{"formula": "UNi4Si", "sg": "Cmmm", "xc": "r2SCAN meta-GGA", "formation energy [eV/atom]": -0.48}